transition-state theory on rev-vdW-DF2//r2SCAN+rVV10 predicts that the reaction Ru(tmm)(CO)3 → Ru(tmm)(CO)2* + CO (Ru(tmm)(CO)3 = tricarbonyl(trimethylenemethane)ruthenium) at a full inhibitor layer of (dimethylamino)trimethylsilane (bound by SiMe3(NMe2) + H* → SiC3H9* + C2H7N; 3.1 per nm²), less one molecule per cell, on hydroxylated monoclinic HfO₂(-111) surface with 2.3 terminal and 2.3 bridging OH groups per nm² (1.31 nm² slab cell, gas phase at 10 Pa) (remark: not checked against measurements; the reference layer relaxed to a lower form; with estimated vibrations) has a log₁₀ of the net reaction rate per surface site (s⁻¹) at 150 °C, side reactions ignored of -26.8, a log₁₀ of the net reaction rate per surface site (s⁻¹) at 250 °C, side reactions ignored of -21.9 and a log₁₀ of the net reaction rate per surface site (s⁻¹) at 350 °C, side reactions ignored of -18.5.